- SnCuAg₂Se₄(100) (I4̄), t_film = 14.7 Å: DFT (r2SCAN) D(E) averaged from about 0.2 eV below to about 0.2 eV above EF 0.540 states/eV per atom
- GaCu₂Zr(101̄0) (P6₃/mmc), t_film = 7.2 Å: hybrid DFT (HSE06) (remark: doubtful: it includes the strain energy of another functional's geometry) specific surface energy 2.09 J/m^2
- Ti2Si3Nb2C7 (Cm), W substituting for Nb (site 2 of 2), 1 in 6: r²SCAN+SOC (remark: doubtful: it includes the strain energy of another functional's geometry) energy of substitution 0.99 eV
- Mo₂NbTa₂S₁₀ (Cm): DFT (r2SCAN) D(E) averaged from about 0.4 eV below to about 0.4 eV above EF 0.380 states/eV per atom
- C (P6/mmm), sheet, 1 layer: rev-vdW-DF2 cleavage energy Ecl 0.29 J/m^2
- Al₄NiRh₃ (P4/mmm), substitutional copper impurity at the rhodium site (14-fold site), site fraction 1/12: DFT (r2SCAN) D(E) averaged from about 0.4 eV below to about 0.4 eV above EF 0.337 states/eV per atom
- CuPt₇ (Fm3̄m), substitutional rhenium impurity at the platinum site (next to 12 Pt), site fraction 1/28: PET-MAD-S 1.6 (machine-learned potential) energy of substitution -0.84 eV
- Ge2Si3C5 (Imm2), neutral C-on-Ge antisite (next to 2 C), 50-atom cell: DFT (r2SCAN) average outward displacement of the defect's nearest neighbors -0.134 Å, maximum host-atom displacement 0.176 Å
- AlGa₃Cu₄O₈ (P3̄m1): hybrid DFT (HSE06) calculated widest band gap in the vicinity of the Fermi level 2.604 eV, calculated HOMO-LUMO gap 2.604 eV
- Ga₂CoZr(010) (Cmcm), t_film = 9.4 Å: hybrid DFT (HSE06) (remark: doubtful: it includes the strain energy of another functional's geometry) specific surface energy 1.88 J/m^2
- TlLiNa₂Cl₆ (R3), neutral thallium vacancy, supercell size: 40 atoms: DFT (LDA) total magnetic moment per cell 3 Bohr magnetons, maximum site-projected spin moment 0.487 Bohr magnetons
- SnBa₂Te₃ (C2/c): hybrid DFT (HSE06) calculated Eg (direct) 2.345 eV
- Rb₃HCl₂(101̄0) (P3̄m1), t_film = 11.7 Å: hybrid DFT (HSE06) specific surface energy 0.28 J/m^2
- Ga₂Zn₂Ca₂Sr(112̄0) (R3̄m), t_film = 9.0 Å: DFT-PBEsol work function Φ 3.33 eV
- Pd5Sn (R32): PET-MAD-S 1.6 (machine-learned potential) volume 15.8 A^3/atom
- InVO₄ (indium vanadate) (Cmcm): DFT-PBEsol formation enthalpy -2.12 eV atom⁻¹
- Ga₂V₃TaC₂(112̄0) (P3m1), t_film = 5.9 Å: SevenNet-0 (machine-learned potential) specific surface energy 2.31 J/m^2
- BaInGe (P3m1), (11-20) surface, 4.6 Å film: DFT (r2SCAN) nearest-neighbor distance averaged over all atoms 2.935 Å, film thickness measured between the outermost atomic centers 3.005 Å, minimum interatomic distance 2.641 Å
- Cd₇MgSe₃Te₅ (Cm), neutral tellurium vacancy (site 1 of 4), supercell size: 32 atoms: DFT (r2SCAN) average outward displacement of the defect's nearest neighbors -0.315 Å, maximum host-atom displacement 1.076 Å
- KOsOBr4, sheet: DFT-PBEsol work function Φ 6.25 eV
- In₅Se (Cm): DFT-PBEsol minimum interatomic distance 2.856 Å
- Cu₅Pt₃ (Cmmm), neutral copper antisite on the platinum site (next to 10 Cu and 2 Pt), supercell size: 32 atoms: DFT-PBEsol D(E) averaged from about 0.4 eV below to about 0.4 eV above EF 0.650 states/eV per atom
- Ca₃N (P6₃/mcm), substitutional oxygen impurity at the nitrogen site, site fraction 1/6: DFT-PBEsol D(E) averaged from about 0.4 eV below to about 0.4 eV above EF 0.593 states/eV per atom
- MoW₃Si₂C₆ (P3m1), neutral tungsten vacancy (site 2 of 3), supercell size: 48 atoms: r²SCAN+SOC D(E) averaged from about 0.4 eV below to about 0.4 eV above EF 0.388 states/eV per atom